Crystal & Symmetry & Method & Remark & Undoped Seebeck coefficient (900 K) [μV/K] \\
\hline
Ag2InAlO4 & P-3m1 & r²SCAN + spin-orbit coupling & The undoped crystal's own electrons and holes change the coefficient by 10 μV/K or more up to 10¹⁸ per cm³ at 900 K, and the second set's often at heavier doping and lower temperature too. Those values hang on the gap, and on giving electrons and holes the same relaxation time. r2SCAN usually makes a gap too narrow. HSE06 gives these bands a gap of 2.03 eV & -350 \\